According to r2SCAN+rVV10, beta-indium(I) chloride (gap: HSE06, wavelength: 589, thickness: 500) has a calculated Kane energy at the minimum direct band gap of 0.40 eV.
According to r2SCAN+rVV10, β-indium monoselenide has a calculated Kane energy at the minimum direct band gap of 3.17 eV and a calculated optical absorption edge minus bandgap of 0.20 eV.
At the r2SCAN+rVV10 level, Cs2AgSbCl6 double perovskite (Fm-3m) (gap: HSE06, wavelength: 589, thickness: 500) shows a calculated Kane energy at the minimum direct band gap of 2.27 eV.
At the r2SCAN+rVV10 level, CsBrCl4 (I4/mcm, #140) shows a calculated Kane energy at the minimum direct band gap of 0.00 eV.